First-principles data

Crystal; Symmetry; System; Method; Remark; Result
Ta₄CoP; I422; Te_P center, substitution level 1/4; DFT (LDA); -; density of states N(E) averaged over approximately EF ± 0.4 eV 0.699 states/eV per atom
In2SiO; Fdd2; -; OFR2; doubtful: the average over energy may be far from the value at the Fermi level itself, and can even change the other way; density of states N(E) averaged over approximately EF ± 0.4 eV 0.142 states/eV per atom
TiTaW2Co12; Amm2; Zr substituting for W (site 1 of 2), 1 in 4; r2SCAN+SOC; -; density of states N(E) averaged over approximately EF ± 0.4 eV 0.821 states/eV per atom
D022 NbAl₃; -; Be_Al center (site 1 of 2), 6.67% Be doping; AM05; -; density of states N(E) averaged over approximately EF ± 0.4 eV 0.241 states/eV per atom
Ba₂Au₃Sn₄Ge; P4̄m2; -; hybrid DFT (HSE06); -; density of states N(E) averaged over approximately EF ± 0.4 eV 0.324 states/eV per atom
Pd₁₂CuIn₃; P4/mmm; Hg_In center (site 1 of 2), substitution level 1/6; DFT (LDA); -; density of states N(E) averaged over approximately EF ± 0.4 eV 0.856 states/eV per atom
ZrNi6Sb; P4/mmm; -; DFT (r2SCAN); -; density of states N(E) averaged over approximately EF ± 0.4 eV 0.538 states/eV per atom
YSc₄O; Cmcm; In_Y center, substitution level 1/4; BEEF-vdW; -; density of states N(E) averaged over approximately EF ± 0.4 eV 1.149 states/eV per atom
rhombohedral Sb; -; Ta_Sb center, substitution level 1/54; DFT (r2SCAN); -; density of states N(E) averaged over approximately EF ± 0.4 eV 0.259 states/eV per atom
CaAg₂; Imma; -; DFT-PBEsol; -; density of states N(E) averaged over approximately EF ± 0.4 eV 0.409 states/eV per atom
V₄ZnC₂S; P6̄m2; Va_Zn (q = 0) center, 32-atom simulation cell; hybrid DFT (HSE06); -; density of states N(E) averaged over approximately EF ± 0.4 eV 0.455 states/eV per atom
Hf2Ti2SSe7; P3m1; Sc substituting for Ti (site 2 of 2), 12.5% Sc; AM05; doubtful: the average over energy may be far from the value at the Fermi level itself, and can even change the other way; density of states N(E) averaged over approximately EF ± 0.4 eV 0.226 states/eV per atom
MnCo₁₀Ni; Pmm2; -; HSEsol; -; "density of states N(E) averaged over approximately EF ± 0.4 eV 0.353 states/eV per atom; DOS spin polarization near EF -44.85 %; maximum site-projected spin moment 3.510 μ_B"
Ta6MoC7; C2/m; Hf substituting for Ta (site 1 of 3), 1 in 18; hybrid DFT (HSE06); doubtful: the cell isn't fully relaxed; density of states N(E) averaged over approximately EF ± 0.4 eV 0.265 states/eV per atom
IrRh₂Ni₂Al₅; R3m; -; hybrid DFT (HSE06); -; density of states N(E) averaged over approximately EF ± 0.4 eV 0.296 states/eV per atom
W5Mo3; Pmm2; neutral W-on-Mo antisite (next to 4 Mo and 4 W), 32-atom cell; DFT (r2SCAN); -; density of states N(E) averaged over approximately EF ± 0.4 eV 0.476 states/eV per atom
AgSn₂TeSe₃; R3̄m; Sn_Te (q = 0) center, 28-atom simulation cell; HSE12s; -; density of states N(E) averaged over approximately EF ± 0.4 eV 0.238 states/eV per atom
HfTe₂Se; Pm; -; rVV10; -; "density of states N(E) averaged over approximately EF ± 0.4 eV 0.285 states/eV per atom; GH 15.93 GPa; E_VRH 41.27 GPa; frequency of the highest optical mode at Γ in the computed cell 210.6 1/cm; energy of mixing ΔE_mix (reference states: HfTe₃ and HfSe₃, both in space group P1̄) 15.28 meV per atom; ν_VRH 0.296"
InAlS2; C2/m; -; WC; -; density of states N(E) averaged over approximately EF ± 0.4 eV 0.077 states/eV per atom
Ta2VSi2; P4/mbm; Cr substituting for V, 1 in 6; DFT (r2SCAN); doubtful: the cells may be in different spin or electronic states, so their differences needn't come from the stated change; "density of states N(E) averaged over approximately EF ± 0.4 eV 0.479 states/eV per atom; total magnetization of the cell 6.24 μ_B"
Y₈CSe₃S₄; R3̄m; -; DFT (r2SCAN); -; density of states N(E) averaged over approximately EF ± 0.4 eV 0.335 states/eV per atom
TiCo₂NiSi₅; P3m1; v_Si (q = 0) center (site 5 of 5), 36-atom simulation cell; DFT-PBEsol; -; density of states N(E) averaged over approximately EF ± 0.4 eV 0.382 states/eV per atom
Nb₃S₄; P6₃/m; C_S center (4-fold site), 6.25% C doping; hybrid DFT (HSE06); -; density of states N(E) averaged over approximately EF ± 0.4 eV 0.185 states/eV per atom
Ti₃PtO; I4/mcm; v_O (q = 0) center, 40-atom simulation cell; DFT (r2SCAN); -; density of states N(E) averaged over approximately EF ± 0.4 eV 0.922 states/eV per atom